aluminium nitride, N vacancy next to a Ga substitutional on Al, charge -2, spin 1/2, about Cs symmetry, nucleus: N with 3 Al at 1.85 to 1.86 Å and 1 Ga at 2.06 Å, 4.3 Å from the atom with the most spin, mean of 2 alike | PBEsol on HSE06 geometries | isotropic ¹⁴N hyperfine coupling a: 5.69 MHz | axial ¹⁴N hyperfine coupling b (A∥ = a + 2b): 0.71 MHz | quadrupole coupling eQVzz/h of ¹⁴N: 0.76 MHz | net spin on the atom (in its Voronoi cell): 0.015 electrons